Simulation summary

At the rev-vdW-DF2 level, CH3CHOH adsorbed on Ir(111) precovered with 7.8 Cl per nm² (1.03 nm² cell) (remark: the search may have missed a lower arrangement of the layer) shows a shortest bond from adsorbate C to surface Ir of 2.13 Å, a shortest bond from adsorbate O to surface Ir of 2.14 Å, a longest C-H bond length within the adsorbate of 1.11 Å, a C-C bond length within the adsorbate of 1.51 Å, a C-O bond length within the adsorbate of 1.48 Å and a O-H bond length within the adsorbate of 1.01 Å.